Simulation summary

β-Si3N4(0001) with 6.0 NH2 and 6.0 NH per nm², band of the scissor of CH2 bonded to C and N (mixed with the antisymmetric deformation of CH3 bonded to N; 2 modes per cell) at the reacting site after the step N-H* + Hf(NEtMe)4 → N-Hf(NEtMe)3* + HNEtMe, 1.5 nm² cell by r2SCAN+rVV10 (remark: the product may have lower forms) → contribution of the assigned motion to the band 49 %
hydroxylated α-Al2O3(0001), with 15.3 bridging OH per nm², band of the scissor of SiH2 bonded to Cl and O (mixed with the wag of SiH2 bonded to Cl and O; one mode per cell) at the reacting site after the step O-H* + SiH2Cl2 → O-SiH2Cl* + HCl, 1.4 nm² cell by r2SCAN+rVV10 (remark: the product may have lower forms) → contribution of the assigned motion to the band 57 %
otherwise H-covered Si(001)-2×1, band of the wag of H bonded to B and Si (mixed with the motion of the slab's own bonds; twist of BH2 bonded to two Si; one mode per cell) at the reacting site after the step B2H6(g) → BH3* + BH3(g) (at the two atoms of one dimer (bare Si and bare Si)), 2.4 nm² cell by r2SCAN+rVV10 (remark: the product may have lower forms; less sure, as it couples to atoms that were held) → contribution of the assigned motion to the band 41 %
amorphous SiO2 with 4.1 OH per nm², band of the bend of OH bonded to Si (mixed with the Si-O stretch of OH bonded to Si; motion of the slab's own bonds; the higher in wavenumber of 2 such; one mode per cell) at the reacting site before the step O-H* + SiHCl3 → O-SiHCl2* + HCl, 1.5 nm² cell by r2SCAN+rVV10 (remark: one small patch, and a learned potential made the glass; less sure, as it couples to atoms that were held) → contribution of the assigned motion to the band 61 %
OH-covered monoclinic HfO2(-111) (2.3 terminal OH nm⁻², 2.3 bridging OH nm⁻²), band of the rock of CH3 bonded to Si (the higher in wavenumber of 2 such; 3 modes per cell) at the reacting site after the step O-H* + SiMe2(NMe2)2 → O-SiMe2(NMe2)* + HNMe2, slab model with a cell area of 1.3 nm² by r2SCAN+rVV10 (remark: the product may have lower forms) → contribution of the assigned motion to the band 72 %
Si0.5Ge0.5(100), with OH on each dimer's Si and H on its Ge, on alternate sides of the row, band of the bend of GeH bonded to three Si (mixed with the bend of GeH bonded to two Ge and Si; 2 modes per cell), slab model with a cell area of 1.2 nm² by r2SCAN+rVV10 (remark: one random arrangement of the alloy) → contribution of the assigned motion to the band 71 %
Ge(100)-(2×1), with one OH and one H on each dimer, and every OH on the same side of the row, band of the torsion of CH3 bonded to N (mixed with the skeletal bend at Hf bonded to three N and O; 2 modes per cell) at the reacting site after the step O-H* + Hf(NMe2)4 → O-Hf(NMe2)3* + HNMe2, 1.3 nm² cell by r2SCAN+rVV10 (remark: the product may have lower forms) → contribution of the assigned motion to the band 58 %
pristine Ru(0001), band of the antisymmetric deformation of CH3 bonded to Si (mixed with the antisymmetric deformation of CH3 bonded to Ru and Si; 2 modes per cell) at the reacting site before the step Cl* + SiMe3* → SiMe3Cl (earlier: SiMe3Cl dissociates at its bond to Cl), slab model with a cell area of 1.0 nm² by r2SCAN+rVV10 → contribution of the assigned motion to the band 75 %